[r²SCAN] hexagonal Mn3Ga, in the unit cell of Mn3Sn: density of states N(E) averaged over approximately EF ± 0.2 eV = 0.824 states/eV per atom, spin polarization near the Fermi level = -51.93 %, maximum spin magnetic moment on a single atom = 3.481 μ_B [experiment: unstrained Mn3Ga (D0_19, P63/mmc): ordered moment = 2.4 μB (for Mn)]
[r2SCAN+D4] triclinic AlCu (P-1), -1% strain applied along the [001] axis: density of states N(E) averaged over approximately EF ± 0.2 eV = 0.199 states/eV per atom
[r²SCAN] K2NiF4-type distrontium ruthenate: density of states N(E) averaged over approximately EF ± 0.2 eV = 0.200 states/eV per atom, spin polarization near the Fermi level = -88.16 %, maximum spin magnetic moment on a single atom = 1.441 μ_B
[AM05] orthorhombic ScPtZn (Cmcm): density of states N(E) averaged over approximately EF ± 0.2 eV = 0.496 states/eV per atom
[PBEsol] rhombohedral MgY4ScOs2 (R-3m), under an applied pressure of 3 GPa: density of states N(E) averaged over approximately EF ± 0.2 eV = 0.817 states/eV per atom
[PBE] hexagonal Cr3Fe3Ge2 (P-6m2): density of states N(E) averaged over approximately EF ± 0.2 eV = 0.854 states/eV per atom, spin polarization near the Fermi level = -5.31 %, maximum spin magnetic moment on a single atom = 1.925 μ_B
[LDA] rhombohedral nickel monoaluminide (R-3m), in the unit cell of PtAl: density of states N(E) averaged over approximately EF ± 0.2 eV = 0.449 states/eV per atom, average vF = 5.947 10⁵ m/s, maximum spin magnetic moment on a single atom = 0.000 μ_B
[r2SCAN+rVV10] TaWS2Se2 (P3m1), +1.5% biaxial strain in the (0001) plane, other dimensions held (remark: doubtful: the average over energy may be far from the value at the Fermi level itself, and can even change the other way): density of states N(E) averaged over approximately EF ± 0.2 eV = 0.427 states/eV per atom
[PBEsol] orthorhombic Y2PCl2F (Pmmm): density of states N(E) averaged over approximately EF ± 0.2 eV = 0.205 states/eV per atom
[r²SCAN] rhombohedral TaAl (R-3m): density of states N(E) averaged over approximately EF ± 0.2 eV = 0.575 states/eV per atom
[TPSS] orthorhombic ordered W0.5Mo0.5 (Ama2), +2.4% strain applied along the [010] axis: density of states N(E) averaged over approximately EF ± 0.2 eV = 0.438 states/eV per atom
[LDA] trigonal Ru4Pt (P-3m1): density of states N(E) averaged over approximately EF ± 0.2 eV = 0.983 states/eV per atom
[PBEsol] cubic Li3In (Fm-3m): density of states N(E) averaged over approximately EF ± 0.2 eV = 0.404 states/eV per atom, average vF = 8.373 10⁵ m/s
[r²SCAN] cubic CuZn (Pm-3m), in the unit cell of AuZn: density of states N(E) averaged over approximately EF ± 0.2 eV = 0.272 states/eV per atom, average vF = 13.61 10⁵ m/s, Voigt–Reuss–Hill shear modulus = 14.66 GPa, E_VRH = 38.09 GPa, elastic stiffness c11 = 34.85 GPa, elastic stiffness c12 = 30.08 GPa [experiment: unstrained CuZn (Pm-3m): shear modulus = 36.9 GPa (298 K, Hill average of single-crystal elastic constants, ultrasonic), C12 = 109.7 GPa (single crystal); unstrained CuZn (bcc): Young's modulus = 98.067 GPa (polycrystal); unstrained CuZn (bcc, Pm-3m): C11 = 129.1 GPa (single crystal, ordered)]
[PBE] rhombohedral SbWAs3 (R-3c): density of states N(E) averaged over approximately EF ± 0.2 eV = 0.485 states/eV per atom
[PBE] rhombohedral HfTaN2 (R3m), in the unit cell of HfZrN2: density of states N(E) averaged over approximately EF ± 0.2 eV = 0.461 states/eV per atom, average vF = 4.821 10⁵ m/s
[LDA] orthorhombic HfTiN (Cmmm), -1% strain applied along the [010] axis: density of states N(E) averaged over approximately EF ± 0.2 eV = 0.464 states/eV per atom
[LDA] tetragonal ordered Mg0.25Cd0.25Zn0.5O (P4mm), in the unit cell of MgCdSn2O4: density of states N(E) averaged over approximately EF ± 0.2 eV = 0.097 states/eV per atom
[PBE] tetragonal ordered Sr0.5Ca0.5CuO2 (P4/mmm), under biaxial strain of +1% in the (001) plane: density of states N(E) averaged over approximately EF ± 0.2 eV = 0.193 states/eV per atom, strain energy per atom = 3.026 meV per atom, mean in-plane stress (negative in compression) = 3.549 GPa
[r²SCAN] MgCd2NiO4 (P3m1): density of states N(E) averaged over approximately EF ± 0.2 eV = 0.219 states/eV per atom, spin polarization near the Fermi level = -88.03 %, maximum spin magnetic moment on a single atom = 1.557 μ_B
[LDA] WReS3Se, ultrathin sheet: density of states N(E) averaged over approximately EF ± 0.2 eV = 0.477 states/eV per atom
[PBEsol] rhombohedral SrCu4As2 (R-3m), under biaxial strain of -3% in the (0001) plane, other dimensions fixed: density of states N(E) averaged over approximately EF ± 0.2 eV = 0.280 states/eV per atom, strain energy per atom = 26.13 meV per atom, mean in-plane stress (negative in compression) = -8.862 GPa
[PBE+D3] Sr2Cu3O5 (Immm), -3% biaxial strain in the (100) plane, other dimensions held: density of states N(E) averaged over approximately EF ± 0.2 eV = 0.328 states/eV per atom
[PBEsol] rhombohedral MgZrBi2 (R-3m), +1% strain applied along the [0001] axis: density of states N(E) averaged over approximately EF ± 0.2 eV = 0.461 states/eV per atom, average vF = 4.819 10⁵ m/s, strain energy per atom = 0.495 meV per atom, stress along the uniaxial loading direction (positive for tension) = 0.408 GPa
[LDA] Pb2Zr2Se3Te3 (Amm2) (remark: doubtful: the k-mesh, or the interpolation on it, may be too coarse): density of states N(E) averaged over approximately EF ± 0.2 eV = 0.246 states/eV per atom
[rev-vdW-DF2] cubic Zn2Ge (Fd-3m): density of states N(E) averaged over approximately EF ± 0.2 eV = 0.317 states/eV per atom
[r²SCAN] hexagonal CdZn2 (P6/mmm): density of states N(E) averaged over approximately EF ± 0.2 eV = 0.267 states/eV per atom
[WC] cubic LiPt2 (Fd-3m): density of states N(E) averaged over approximately EF ± 0.2 eV = 0.385 states/eV per atom
[r²SCAN] L12 Fe3Ga (Pm-3m), +3% strain applied along the [001] axis: density of states N(E) averaged over approximately EF ± 0.2 eV = 0.371 states/eV per atom, average vF = 3.449 10⁵ m/s, spin polarization near the Fermi level = -46.60 %, maximum spin magnetic moment on a single atom = 2.544 μ_B [experiment: unstrained Fe3Ga (Fm-3m): ordered moment = 2.18 μB (for Fe, 298 K, site D)]
[r²SCAN] orthorhombic ordered Nb0.25Ta0.75Si (Pmmm), under an applied pressure of 20 GPa: density of states N(E) averaged over approximately EF ± 0.2 eV = 0.367 states/eV per atom
[PBEsol] CsCl-type GdCd (Pm-3m), on the lattice of TmCd: density of states N(E) averaged over approximately EF ± 0.2 eV = 1.075 states/eV per atom, average vF = 3.038 10⁵ m/s, spin polarization near the Fermi level = 10.51 %, maximum spin magnetic moment on a single atom = 6.960 μ_B
[PBEsol] trigonal diniobium carbide (P-3m1), under an applied pressure of 3 GPa: density of states N(E) averaged over approximately EF ± 0.2 eV = 0.479 states/eV per atom, average vF = 3.033 10⁵ m/s